DFT results

Calculations on monoclinic As1 Pd1 Pt2 Te1 (P2_1/m, No. 11) with DFT-PBEsol yield an E_form of -0.23 eV per atom.